Computed values

PW91 predicts that CdMg₂Sb₂ in P-3m1 has a bulk modulus of 42 GPa.

PET-OMAD-S (machine-learned potential) predicts that SbGaAs2 in Pm has a bulk modulus of 27 GPa.

DFT (PBE) predicts that Fe₃Sb in Pm-3m has a bulk modulus of 119 GPa.

In the lab, HfS2 (P-3m1) shows a bulk modulus of 31.9 GPa. DFT-LDA gives 1T-HfS2 in P-3m1 a bulk modulus of 50 GPa.

PET-MAD-S 1.6 (machine-learned potential) predicts that Ag₂CuAl in Pmm2 has a bulk modulus of 108 GPa.

PET-MAD-S 1.6 (machine-learned potential) gives CsAlH4 in Pnma a bulk modulus of 9 GPa.

GFN1-xTB (tight binding) gives In2Ga3N5 in C2 a bulk modulus of 91 GPa.

PET-OMat-S+D3(BJ) (machine-learned potential) gives ordered Sn₀.₅Ge₀.₅S₁.₇₅Se₀.₂₅ in P3m1 a bulk modulus of 40 GPa.

GFN1-xTB (tight binding) gives InGa₅As₆ in P3m1 a bulk modulus of 59 GPa.

r2SCAN meta-GGA gives MoO3 in Pm-3m a bulk modulus of 231 GPa.

PET-MAD-S 1.6 (machine-learned potential) predicts that ordered AlSb₀.₂₅As₀.₇₅ in P-43m has a bulk modulus of 62 GPa.

DFT (PBEsol) predicts that cubic double perovskite Sr₂GaSbO₆ has a bulk modulus of 164 GPa.